First-principles data

formula & case & functional & remark & result \\
\hline
anatase-phase TiO2 with 2 Ti replaced by In and 2 O replaced by F in a cell of 8 formula units & stress-free P-421m cell, most stable atomic arrangement found & r²SCAN+rVV10 & not checked against measurements & mean bond length of Ti 1.939 Å; effective coordination number of Ti 5.9; mean bond length of In 2.104 Å; effective coordination number of In 4.8 \\
Mg_In + H near the interface of amorphous Al2O3 on amorphous In3GaZn2O8 & 2.4 angstroms inside the In3GaZn2O8 (amorphous) from interface 1 & hybrid DFT (HSE06) & one site in one model & net spin moment (charge state +2) 0.00 μB \\
Ruddlesden-Popper-type Sr4Ti3O10 & (001) film at -0.5% biaxial strain, space group Cmce, the ideal Ruddlesden-Popper cell's axes a ≤ b, single domain at 0 K and fixed strain & DFT-LDA & the same calculation in r2SCAN+rVV10 missed its lab check & mean static permittivity 103; static permittivity normal to the film 37.5; static permittivity along a 136; static permittivity along b 136; static permittivity along c 37.5 \\
short-circuited NbN(111)/AlN(0001)/NbN(111) capacitor with a wurtzite film and N-terminated electrodes & 8 cation layers, rock-salt NbN strained to match the film, abrupt interfaces, single domain, layers numbered along the polarization direction & r²SCAN+rVV10 & not checked against measurements; an electrode reconstructed & mean cation Bader charge in cation plane 1 2.41 e; mean cation Bader charge in cation plane 2 2.40 e; mean cation Bader charge in cation plane 3 2.40 e; mean cation Bader charge in cation plane 4 2.40 e; mean cation Bader charge in cation plane 5 2.40 e; mean cation Bader charge in cation plane 6 2.40 e \\
initially clean Al(111) after adsorption of 14.5 Cl atoms per nm² & cell area 0.83 nm² & RPBE//r²SCAN+rVV10 & a rebuilt layer, which a real surface needn't reach; r2SCAN+rVV10 missed its lab check on level shifts & work function 5.59 eV; change in work function from the unmodified surface 1.57 eV \\
amorphous SiO2 surface bearing 4.1 OH groups per nm² & reaction O-[C8H11O2Si]* + HfCp(NMe2)3 → O-Hf(C5H5)(NMe2)2* + [C8H11O2Si]NMe2 (HfCp(NMe2)3 = (cyclopentadienyl)tris(dimethylamido)hafnium) at a full inhibitor layer of trimethoxy(phenyl)silane (bound by SiPh(OMe)3 + H* → SiC8H11O2* + CH4O; 2.1 per nm²), less one molecule per cell,, 10 Pa gas pressure, 1.45 nm² cell & transition-state theory on ωB97M-V//r²SCAN+rVV10 & not checked against measurements; an unconfirmed saddle; one patch of a glass that a learned potential made; the reference layer relaxed to a lower form; the slab has a lower form; with estimated vibrations & log10 of the rate constant of the reaction from the adsorbed state in s⁻¹ (250 °C) -3.5 \\
low-density amorphous InGaZnO4 (5.53 g/cm³) & O atom (bonded to 1 In, 1 Ga and 1 Zn; 3.71 Å from the defect) at an O vacancy holding two H (charge +2; as one H on metal and a hydroxyl; the missing O was bonded to 2 In, 1 Ga and 1 Zn; nearest metals Ga at 1.7 Å, Zn at 2.0 Å, In at 2.6 Å, In at 2.9 Å and Ga at 3.1 Å) & HSE06 on r²SCAN geometries & such values missed their lab check; a learned potential made the glass & quadrupole coupling C_Q of ¹⁷O 6.20 MHz \\
ordinary Hf–O bond in the vicinity of the interface of amorphous HfO2 on amorphous In2O3 & 2.0 Å into the amorphous HfO2 from interface 1, total charge 0, reaction: among the atoms of Hf-O + HF, a step that breaks In-O, In-O, In-O, In-O, In-O, Hf-O, Hf-O, Hf-F, Hf-O, Hf-O and Hf-F and forms In-O, In-O, In-O, In-O, Hf-O, Hf-O, Hf-F, Hf-F, Hf-O and Hf-O & RPBE & one path at one site in one model; may include a change elsewhere in the stack; not checked against measurements & energy of the initial state relative to the neutral site alone and HF in the gas 0.10 eV; energy of the final state relative to the neutral site alone and HF in the gas 0.51 eV \\
decomposition of adsorbed Al(N(CH3)2)2(Me-amd) to adsorbed Al(N(CH3)2)2 and adsorbed Me-amd on the Al/Ni-terminated (110) surface of NiAl & Me-amd: N,N'-dimethylacetamidinate & r²SCAN+rVV10//rev-vdW-DF2 & this method puts whole depositions too far uphill & reaction energy (each species adsorbed separately) 0.10 eV \\
the reaction Ru(tmm)(CO)3(g) + 11 O3(g) → Ru(s) + 4 CO2(g) + 3 CO(g) + 11 O2(g) + 3 H2O(g) & tmm: trimethylenemethane & rev-vdW-DF2 & this method missed its lab check, putting depositions too far uphill & electronic reaction energy -35.20 eV; reaction free energy with each gas at 1 bar (200 °C) -41.36 eV; reaction free energy with each gas at 1 bar (300 °C) -42.66 eV; reaction free energy with each gas at 1 bar (400 °C) -43.92 eV \\
OH-terminated wurtzite ZnO(0001) (5.6 bridging OH nm⁻²) & band of the bend of OH bonded to three Zn (the lower in wavenumber of 2 such; one mode per cell) at the reacting site after the step O-H* + SiMe3(NMe2) → O-SiMe3* + HNMe2, simulation cell of 1.1 nm² & rev-vdW-DF2 & not checked against measurements; the slab has an unscreened polarization field; the product may have lower forms & infrared intensity (per cell, field normal to the surface) 2.8 km/mol \\
CH3CH2CH2CH3 adsorbed on Si-terminated hexagonal MoSi2(10-11) & - & rev-vdW-DF2 & this method missed its lab check on binding energies & harmonic free energy of adsorption at 10 Pa (200 °C) 0.69 eV; harmonic free energy of adsorption at 10 Pa (300 °C) 0.91 eV; harmonic free energy of adsorption at 10 Pa (400 °C) 1.12 eV \\